Computed values

compound & case & method & remark & Bader charge of the reacting Pd atom at the transition state [e] & Bader charge of the reacting Mo atom at the transition state [e] & Bader charge of the reacting Cl atom at the transition state [e] \\
\hline
bare Pd(111) & reaction MoO2Cl2 → MoO2Cl* + Cl* (dissociative adsorption), 1.05 nm² cell & r²SCAN+rVV10 & r2SCAN+rVV10's magnetism here may be an artefact & 0.07 & 2.29 & -0.47 \\